{"compound": "interstitial O near the interface of monoclinic HfO2(001) on amorphous SiO2", "system": "5.2 Å into the amorphous SiO2 from interface 2, bonded to 1 O + 2 Si at charge +1, bonded to 2 Si at charge -2", "method": "HISS", "remark": "one site in one model; a metastable level in HSE06; the same calculation in HSE06 missed its lab check", "CTL (0/-1) relative to the m-HfO₂ VBM [eV]": 3.61}
{"compound": "pristine AlAs(110)", "system": "reaction SbH3(g) → SbH2* + H* (dissociative adsorption; SbH2 goes to the Al atom and H to the As atom) at two bonded surface atoms (bare Al and bare As), A_cell = 1.36 nm²", "method": "transition-state theory on rev-vdW-DF2//r²SCAN+rVV10", "remark": "r2SCAN+rVV10 missed its lab check on barriers", "log10 reaction rate (s⁻¹ per free site, from the gas, 1 Torr, 400 °C)": 1.4, "log10 reaction rate (s⁻¹ per free site, from the gas, 1 Torr, 550 °C)": 1.7, "log10 reaction rate (s⁻¹ per free site, from the gas, 1 Torr, 700 °C)": 1.9, "common logarithm of the rate coefficient in s⁻¹ for reaction from the adsorbed state at T = 400 °C": 7.3, "common logarithm of the rate coefficient in s⁻¹ for reaction from the adsorbed state at T = 550 °C": 8.3, "common logarithm of the rate coefficient in s⁻¹ for reaction from the adsorbed state at T = 700 °C": 9.0}
{"compound": "non-crystalline Ga-Zn oxide of metal composition Ga:Zn = 5:1", "system": "Ga atom (bonded to 4 O; 2.81 Å from the defect) at an O vacancy with one H 2.8 Å away (charge -1; as H on metal; the missing O was bonded to 3 Ga; the metals nearest to the vacant site are Ga at 1.5 Å, Ga at 1.6 Å, Ga at 2.3 Å, Ga at 2.9 Å and Ga at 3.1 Å)", "method": "r²SCAN", "remark": "not checked against measurements; a learned potential made the glass; metals trap two of the electrons; without the cell's charged background, about 0.2 eV higher per unit of positive charge; with the core hole its sign may differ", "initial-state Ga 1s binding energy relative to the average for gallium in the defect-free film [eV]": -0.28, "defect-induced initial-state shift in the Ga 1s binding energy of the same atom [eV]": -0.04}
{"compound": "monoclinic HfO2", "space_group": "P21/c", "system": "Ba on Hf's site next to F on O's site, in its lowest form at each charge", "method": "r²SCAN", "remark": "not checked against measurements", "minimum principal component of the elastic dipole tensor, charge state -1, Fermi level at the valence band maximum (positive for expansion) [eV]": 14.8, "intermediate principal value of the elastic dipole tensor (positive = expansive) for charge state -1, Fermi level at the VBM [eV]": 24.2, "largest principal value of the elastic dipole tensor in charge state -1 with the Fermi level at the VBM (positive for lattice expansion) [eV]": 35.2}
{"compound": "TiN(111)/Hf₀.₅Zr₀.₅O₂/TiN(111) heterostructure with an orthorhombic Hf₀.₅Zr₀.₅O₂ layer", "system": "F on O's site (1.4 Å outside the electrode's outer plane that the polarization points away from; nearest its centre are F at 0.0 Å, Ti at 2.2 Å and Ti at 2.2 Å) in a stack", "method": "PBEsol on r²SCAN geometries", "remark": "atoms' shifts narrowly missed their lab check; one small model of the interface; atoms move off their sites; the stack's own moments are left out", "defect-induced initial-state Ti 2p binding-energy shift for one atom 2.2 Å from the defect center (lower-valued of 2 site types at that distance) [eV]": -0.11, "initial-state contribution to the defect-induced Ti 2p binding-energy shift ΔE_B of an individual atom 2.2 Å from the defect center (algebraically higher of 2 distinct shifts at that distance) [eV]": 0.17, "Hf 4f ΔBE due to the defect (initial state, single atom, r = 2.3 Å from the defect centre) [eV]": 0.28, "Hf 4f ΔBE due to the defect (initial state, single atom, r = 2.4 Å from the defect centre) [eV]": -0.06, "O 1s ΔBE due to the defect (initial state, single atom, r = 2.4 Å from the defect centre) [eV]": -0.20, "O 1s ΔBE due to the defect (initial state, single atom, r = 2.6 Å from the defect centre) [eV]": -0.06}
{"compound": "gaseous Ga(vinyl)", "system": "name: vinylgallium", "method": "binary-encounter-Bethe (BEB) theory on G0W0 levels//ωB97X-D3(BJ)", "remark": "this method missed its lab check", "total electron ionization (EI) cross-section maximum [Å²]": 8.98}
{"compound": "bare (010) surface of β-Ga₂O₃", "system": "etch step *GaF + HF(g) → *GaF-F + H (on 1 O), where F is shared with Ga (HF splitting its H-F bond; once the site has reacted with 1 HF), A_cell = 1.37 nm²", "method": "r²SCAN+rVV10", "remark": "the molecule first splits at other atoms; the saddle covers only a later part of the step; the surface is metastable, as it has a lower form", "calculated band gap of the thin slab at the transition state, including surface states [eV]": 1.85}
{"compound": "cation-codoped polar orthorhombic HfO₂ containing Sr (6.25% of cation sites) and Mo (6.25% of cation sites)", "system": "0 GPa, Hf₂₈Sr₂Mo₂O₆₄ quasirandom supercell, single configuration", "method": "LDA", "remark": "not checked against measurements", "mean optical dielectric constant": 5.44}
{"compound": "HfO₂ on (001) silicon", "system": "Hf atom (bonded to 7 O at 2.03 to 2.35 Å; 2.8 Å from the defect's centre; 3.1 Å into the amorphous HfO2 from the interface) at an O vacancy with added H (charge +1; 1.7 Å into the amorphous HfO2 from the interface) in a stack", "method": "HSE06", "remark": "one small model of the interface; atoms move off their sites; the passivant doesn't stay bonded at the defect", "ground-state intrinsic atomic orbital charge q_IAO of Hf [e]": 1.54}
{"compound": "OH-saturated 4H-SiC(0001), each outermost Si carrying one OH", "system": "ordered monolayer of the aminosilane C8H21NSi (O-H* + R-SiMe2(NMe2) → O-SiMe2R* + HNMe2, R = butyl)", "method": "BEEF-vdW on rev-vdW-DF2 geometries", "remark": "not checked against measurements; on the hexagonally stacked one of this polytype's two terraces; a small difference, which magnifies errors", "ΔE_rxn per additional molecule for a coverage change from 2.04 to 2.44 nm⁻² (exothermic if negative) [eV]": 1.4}
{"compound": "initially bare α-Al2O3(0001), then modified (O replaced by 2 F: 5.1 per nm²)", "system": "recoil ejection of AlF from the surface, kick along the outward normal to the group AlF as a whole, which has 2 Al-O and 2 Al-F bonds to the surface and whose Al lies 1.15 Å below the highest atom, 1.37 nm² cell at 0 K, one trajectory after a recoil of 7.644 eV, the departing fragment being the kicked atoms with any ligands that hung on them, less any that have broken away", "method": "r²SCAN molecular dynamics", "remark": "may be off, as the trajectory didn't conserve energy well", "normal kinetic energy of the departing fragment at 9.29 fs [eV]": 6.17, "normal kinetic energy of the departing fragment at 21.17 fs [eV]": 3.64, "normal kinetic energy of the departing fragment at 35.74 fs [eV]": 1.58, "normal kinetic energy of the departing fragment at 63.8 fs [eV]": 0.67, "normal kinetic energy of the departing fragment at 102.75 fs [eV]": 0.25, "normal kinetic energy of the departing fragment at 141.75 fs [eV]": 0.13}
{"compound": "wurtzite GaN", "space_group": "P6₃mc", "system": "Li_{Ga}-Beᵢ, M_tot = 1 μ_B at q = +1, M_tot = 0 μ_B at q = 0", "method": "HISS", "remark": "it has rearranged away from the named sites; the same atoms are lower as another defect; such barriers missed their lab check, and real ones can be far lower", "classical activation energy for electron capture at charge +1, from the CC diagram [eV]": 2.22, "Marcus activation energy for electron capture by the defect in charge state +1 [eV]": 2.22, "classical hole capture barrier at charge 0 from the configuration coordinate diagram [eV]": 0.01, "hole capture barrier from Marcus theory (initial charge state 0) [eV]": 0.01}